Computed values

Within DFT (PBEsol), Be-alloyed rock-salt MgO containing 2 Be in place of Mg per 16 formula units (one quasi-random cell, (111) film at 0% biaxial strain, space group Cm, pseudocubic axes a ≤ b ≤ c) (remark: the same calculation in PBEsol on the r2SCAN+rVV10 structure missed its lab check) is found to have a high-frequency dielectric constant along a of 3.20, a high-frequency relative permittivity ε_∞ in the b direction of 3.20 and an ε_∞ along c of 3.22.

Within PBEsol on r²SCAN+rVV10 geometries, a (110) superlattice of rutile TiO2 and HfO2 (2 and 2 cation planes in turn, stress-free, space group P-1, the ideal rutile cell's axes a ≤ b) (remark: this method missed its lab check) is found to have a high-frequency dielectric constant along a of 5.37, a high-frequency relative permittivity ε_∞ in the b direction of 5.33 and an ε_∞ along c of 6.32.

perovskite-phase BaTiO3 with Sn occupying 4 of the Ti sites in 8 formula units (monoclinic Cc, single special quasirandom structure at zero stress, pseudocubic axes a ≤ b ≤ c) was studied in DFT (PBEsol) (remark: the same calculation in PBEsol on the r2SCAN+rVV10 structure missed its lab check), where its high-frequency dielectric constant along a equals 5.22, its high-frequency relative permittivity ε_∞ in the b direction equals 5.19 and its ε_∞ along c equals 5.19.

perovskite BaTiO3 with 1 Ca for Ti and 1 O vacancy in 8 formula units (lowest arrangement found, stress-free, space group Pm, pseudocubic axes a ≤ b ≤ c) was studied in DFT-LDA (remark: the same calculation in PBEsol on the r2SCAN+rVV10 structure missed its lab check; a lower form of the perovskite cell exists; functionals give different space groups), where its high-frequency dielectric constant along a equals 5.67, its high-frequency relative permittivity ε_∞ in the b direction equals 5.33 and its ε_∞ along c equals 5.19.

Ge-substituted rutile TiO2 (1 Ge_Ti per 8-f.u. cell) ((101)-oriented film, in-plane lattice fixed to that of SnO2, space group P1, axes as in undistorted rutile) was studied in DFT-LDA (remark: the same calculation in PBEsol on the r2SCAN+rVV10 structure missed its lab check), where its high-frequency dielectric constant along a equals 6.06, its high-frequency relative permittivity ε_∞ in the b direction equals 6.10 and its ε_∞ along c equals 7.78.

a superlattice of alternating (001) layers of perovskite SrTiO3 and LaAlO3 (repeat unit of 2 then 2 cation planes, zero applied stress, space group P4bm, axes a ≤ b of the pseudocubic cell) was studied in PBEsol on r²SCAN+rVV10 geometries (remark: this method missed its lab check), where its high-frequency dielectric constant along a equals 5.45, its high-frequency relative permittivity ε_∞ in the b direction equals 5.45 and its ε_∞ along c equals 5.20.

Within PBEsol on r²SCAN+rVV10 geometries, Be-alloyed rock-salt MgO containing 4 Be in place of Mg per 16 formula units (one quasi-random supercell, film orientation: (111), biaxial strain: -2%, space group: P1, pseudocubic axes: a ≤ b ≤ c) (remark: this method missed its lab check; for one orientation of the dopants) is found to have a high-frequency dielectric constant along a of 3.17, a high-frequency relative permittivity ε_∞ in the b direction of 3.16 and an ε_∞ along c of 3.17.

the Ruddlesden–Popper (RP) compound Sr3Ti2O7 ((001) film clamped to the lattice of SrMoO3, space group Fmm2, the ideal Ruddlesden-Popper cell's axes a ≤ b) was studied in PBEsol on r²SCAN+rVV10 geometries (remark: this method missed its lab check; functionals give different space groups), where its high-frequency dielectric constant along a equals 5.36, its high-frequency relative permittivity ε_∞ in the b direction equals 5.36 and its ε_∞ along c equals 5.25.

Within PBEsol on r²SCAN+rVV10 geometries, TiO2 (rutile) ((100) film at 0% biaxial strain, space group P42/mnm, the ideal rutile cell's axes) (remark: this method missed its lab check) is found to have a high-frequency dielectric constant along a of 7.40, a high-frequency relative permittivity ε_∞ in the b direction of 7.40 and an ε_∞ along c of 8.85.

Within DFT (PBEsol), a rutile TiO2 supercell (16 formula units) containing 1 oxygen vacancy and 1 Pb substituting for Ti (most stable configuration found, cell and ions fully relaxed, Cm symmetry, ideal rutile axes (a ≤ b)) (remark: the same calculation in PBEsol on the r2SCAN+rVV10 structure missed its lab check; the rutile cell is partly reconstructed; the rutile cell can't hold a distortion that may lower it) is found to have a high-frequency dielectric constant along a of 6.82, a high-frequency relative permittivity ε_∞ in the b direction of 6.82 and an ε_∞ along c of 8.06.

Within DFT-LDA, perovskite-phase SrTiO3 with Ba occupying 3 of the Sr sites in 4 formula units (lowest arrangement found, (001) film at +2% biaxial strain, space group Pmm2, pseudocubic axes a ≤ b) (remark: the same calculation in PBEsol on the r2SCAN+rVV10 structure missed its lab check; for one orientation of the dopants) is found to have a high-frequency dielectric constant along a of 5.77, a high-frequency relative permittivity ε_∞ in the b direction of 5.77 and an ε_∞ along c of 6.29.

Within DFT-LDA, perovskite-phase SrHfO3 with Ca occupying 4 of the Sr sites in 8 formula units (1 SQS cell, unstressed, sp. gr. Pm, a_pc ≤ b_pc ≤ c_pc) (remark: the same calculation in PBEsol on the r2SCAN+rVV10 structure missed its lab check) is found to have a high-frequency dielectric constant along a of 4.43, a high-frequency relative permittivity ε_∞ in the b direction of 4.47 and an ε_∞ along c of 4.51.

anatase TiO2 co-doped with 2 La and 1 W on Ti sites per 8 formula units (most stable configuration found, fully relaxed cell, P1 symmetry, ideal anatase axes with a ≤ b) was studied in DFT (PBEsol) (remark: the same calculation in PBEsol on the r2SCAN+rVV10 structure missed its lab check; the anatase cell is probably only metastable; the anatase cell is partly reconstructed), where its high-frequency dielectric constant along a equals 5.28, its high-frequency relative permittivity ε_∞ in the b direction equals 5.49 and its ε_∞ along c equals 4.91.

Within PBEsol on r²SCAN+rVV10 geometries, SrHfO3 in the perovskite structure with 1 Y and 1 F substituting for Hf and O, respectively, per 8 f.u. (lowest-energy configuration found, zero stress, space group P1, pseudocubic axes with a ≤ b ≤ c) (remark: this method missed its lab check) is found to have a high-frequency dielectric constant along a of 4.24, a high-frequency relative permittivity ε_∞ in the b direction of 4.33 and an ε_∞ along c of 4.33.

TiO2 (rutile) ((110) film strained 50% of the way to the lattice of SnO2, space group Ima2, the ideal rutile cell's axes a ≤ b) was studied in PBEsol on r²SCAN+rVV10 geometries (remark: this method missed its lab check), where its high-frequency dielectric constant along a equals 7.16, its high-frequency relative permittivity ε_∞ in the b direction equals 7.16 and its ε_∞ along c equals 8.14.

the perovskite modification of BaTiO3 (coherently strained (111) film, biaxial ε_∥ = 0%, R3m symmetry, referred to pseudocubic axes with c ≥ b ≥ a) was studied in DFT-LDA (remark: the same calculation in PBEsol on the r2SCAN+rVV10 structure missed its lab check; functionals give different space groups), where its high-frequency dielectric constant along a equals 6.31, its high-frequency relative permittivity ε_∞ in the b direction equals 6.26 and its ε_∞ along c equals 6.29.

MgO in the B1 (NaCl) phase ((111) film clamped to the lattice of NbN, space group R-3m, pseudocubic axes a ≤ b ≤ c) was studied in r²SCAN+rVV10 (remark: not checked against measurements; from finite fields, so perhaps 2-3% low), where its high-frequency dielectric constant along a equals 3.00, its high-frequency relative permittivity ε_∞ in the b direction equals 3.00 and its ε_∞ along c equals 3.00.

perovskite-phase SrHfO3 with Mg occupying 1 of the Sr sites in 8 formula units (stress-free, space group Pm, pseudocubic axes a ≤ b ≤ c) was studied in DFT (PBEsol) (remark: the same calculation in PBEsol on the r2SCAN+rVV10 structure missed its lab check), where its high-frequency dielectric constant along a equals 4.42, its high-frequency relative permittivity ε_∞ in the b direction equals 4.38 and its ε_∞ along c equals 4.37.

Within PBEsol on r²SCAN+rVV10 geometries, a superlattice of alternating (111) layers of perovskite SrTiO3 and BaTiO3 (alternating 1 and 1 cation layers, zero stress, space group R3m, pseudocubic axes with a ≤ b ≤ c) (remark: this method missed its lab check) is found to have a high-frequency dielectric constant along a of 6.11, a high-frequency relative permittivity ε_∞ in the b direction of 6.11 and an ε_∞ along c of 6.11.

the perovskite modification of AgTaO3 (SG R-3c, σ_ij = 0, pseudocubic a ≤ b ≤ c) was studied in PBEsol on r²SCAN+rVV10 geometries (remark: this method missed its lab check), where its high-frequency dielectric constant along a equals 6.85, its high-frequency relative permittivity ε_∞ in the b direction equals 6.85 and its ε_∞ along c equals 6.89.

anatase TiO2 co-doped with 1 Sr substituting for Ti and 2 interstitial H per 16 formula units (most stable configuration found, fully relaxed cell, C2 symmetry, ideal anatase axes with a ≤ b) was studied in DFT-LDA (remark: the same calculation in PBEsol on the r2SCAN+rVV10 structure missed its lab check), where its high-frequency dielectric constant along a equals 6.34, its high-frequency relative permittivity ε_∞ in the b direction equals 6.34 and its ε_∞ along c equals 5.83.

perovskite-phase SrTiO3 with Ca occupying 4 of the Sr sites in 8 formula units (one special quasirandom structure, (110) film biaxially strained by -2%, Pm phase, pseudocubic a ≤ b) was studied in DFT-LDA (remark: the same calculation in PBEsol on the r2SCAN+rVV10 structure missed its lab check; for one orientation of the dopants), where its high-frequency dielectric constant along a equals 6.14, its high-frequency relative permittivity ε_∞ in the b direction equals 5.78 and its ε_∞ along c equals 6.18.

Within PBEsol on r²SCAN+rVV10 geometries, a rutile TiO2 supercell (16 formula units) containing 1 oxygen vacancy and 2 Er substituting for Ti (space group P1, lowest-energy configuration sampled, fully relaxed at zero pressure, a ≤ b in the parent rutile frame) (remark: this method missed its lab check; the rutile cell can't hold a distortion that may lower it) is found to have a high-frequency dielectric constant along a of 6.27, a high-frequency relative permittivity ε_∞ in the b direction of 6.21 and an ε_∞ along c of 7.16.

the perovskite modification of YAlO3 (Pnma phase, no external stress, a ≤ b ≤ c in pseudocubic notation) was studied in r²SCAN+rVV10 (remark: not checked against measurements; from finite fields, so perhaps 2-3% low), where its high-frequency dielectric constant along a equals 3.78, its high-frequency relative permittivity ε_∞ in the b direction equals 3.88 and its ε_∞ along c equals 3.88.

a rutile TiO2 supercell (8 formula units) containing 1 oxygen vacancy and 2 Y substituting for Ti (most stable of the arrangements considered, (001) epilayer, -2% equibiaxial strain, symmetry Imm2, ideal rutile lattice directions, a no longer than b) was studied in PBEsol on r²SCAN+rVV10 geometries (remark: this method missed its lab check), where its high-frequency dielectric constant along a equals 5.39, its high-frequency relative permittivity ε_∞ in the b direction equals 5.39 and its ε_∞ along c equals 5.92.

Within DFT (PBEsol), (Sr, H) co-doped rutile TiO2 (1 Ti-site Sr and 2 interstitial H in 8 f.u.) (most stable configuration found, cell and ions fully relaxed, Cm symmetry, ideal rutile axes (a ≤ b)) (remark: the same calculation in PBEsol on the r2SCAN+rVV10 structure missed its lab check; the rutile cell is partly reconstructed) is found to have a high-frequency dielectric constant along a of 5.41, a high-frequency relative permittivity ε_∞ in the b direction of 5.61 and an ε_∞ along c of 5.98.

(Gd, Ta) co-doped rutile TiO2 with 1 Gd and 1 Ta on Ti sites in 8 formula units (space group P1, lowest-energy configuration sampled, fully relaxed at zero pressure, a ≤ b in the parent rutile frame) was studied in PBEsol on r²SCAN+rVV10 geometries (remark: this method missed its lab check), where its high-frequency dielectric constant along a equals 6.19, its high-frequency relative permittivity ε_∞ in the b direction equals 6.17 and its ε_∞ along c equals 7.21.

the perovskite modification of CaTiO3 (Pm phase under (001) epitaxial strain of -3%, referred to pseudocubic axes a ≤ b) was studied in DFT-LDA (remark: the same calculation in PBEsol on the r2SCAN+rVV10 structure missed its lab check), where its high-frequency dielectric constant along a equals 6.22, its high-frequency relative permittivity ε_∞ in the b direction equals 6.20 and its ε_∞ along c equals 5.77.

rutile TiO2 ((111) film clamped to the lattice of RhO2, space group C2/m, the ideal rutile cell's axes a ≤ b) was studied in DFT-LDA (remark: the same calculation in PBEsol on the r2SCAN+rVV10 structure missed its lab check; its symmetry isn't settled), where its high-frequency dielectric constant along a equals 7.42, its high-frequency relative permittivity ε_∞ in the b direction equals 7.42 and its ε_∞ along c equals 8.66.

a (100) superlattice of rutile TiO2 and SiO2 (3 and 3 cation planes in turn, stress-free, space group P2/m, the ideal rutile cell's axes) was studied in DFT-LDA (remark: the same calculation in PBEsol on the r2SCAN+rVV10 structure missed its lab check), where its high-frequency dielectric constant along a equals 5.05, its high-frequency relative permittivity ε_∞ in the b direction equals 5.30 and its ε_∞ along c equals 6.55.

(Al, H) co-doped rutile TiO2 (1 Ti-site Al and 1 interstitial H in 8 f.u.) ((110) layer lattice-matched by strain to MoO2, lowest in energy of the arrangements tried, space group P1, parent rutile cell axes with a ≤ b) was studied in DFT (PBEsol) (remark: the same calculation in PBEsol on the r2SCAN+rVV10 structure missed its lab check), where its high-frequency dielectric constant along a equals 5.74, its high-frequency relative permittivity ε_∞ in the b direction equals 5.87 and its ε_∞ along c equals 7.17.

Within DFT-LDA, a rutile TiO2 supercell (8 formula units) containing 1 oxygen vacancy and 2 Ga substituting for Ti (most stable configuration found, (101)-oriented film pseudomorphic on SnO2, P1 symmetry, axes of the ideal rutile cell) (remark: the same calculation in PBEsol on the r2SCAN+rVV10 structure missed its lab check; for one orientation of the dopants) is found to have a high-frequency dielectric constant along a of 5.63, a high-frequency relative permittivity ε_∞ in the b direction of 5.80 and an ε_∞ along c of 6.78.